DFT results

compound	symmetry	case	method	QTAIM (Bader) net atomic charge of Bi at the saddle point [e]	Bi magnetic moment at the saddle point [μ_B]	saddle-point relaxation volume [Å^3]	minimum Bi-Al distance at the transition state [Å]	minimum Bi-Ti distance at the transition state [Å]	minimum Bi-N distance at the transition state [Å]
TiAlN2	I41/amd	Bi migration by the vacancy mechanism, an ordered alloy, on N's site, paired with a vacancy of N	DFT (r2SCAN)	-1.41	0	34.4	2.38	2.38	2.74